First-principles data

formula; space group; theory; formation energy [eV per atom]
Hf4AuC2As; P-6m2, #187; DFT-r2SCAN; -0.9
CaReO3; Imm2, #44; DFT-r2SCAN; -2.3
Cu6RhF12; R-3; DFT-r2SCAN; -1.6
TlAgSbTe3; P21/m; r2SCAN+rVV10; -0.1
Sr2Fe(CN)2; Ibam, #72; DFT-r2SCAN; -0.6
CeCuCd; P-62m; DFT-r2SCAN; -0.2
HgPu2F7; Cmmm, #65; DFT-r2SCAN; -3.5
NbMnRuGe; F-43m, #216; DFT-r2SCAN; -0.2